DFT results

formula; symmetry; system; theory; shortest Ir–Si separation, defect charge 0 [Å]; Ir dopant offset from the lattice site at q = 0 [Å]; shortest Ir–Si separation, defect charge -1 [Å]; Ir dopant offset from the lattice site at q = -1 [Å]
ordered Ge0.25Si0.75; P-4m2; Ir-for-Ge substitution, ordered alloy; HSE06; 2.31; 0.05; 2.29; 0.06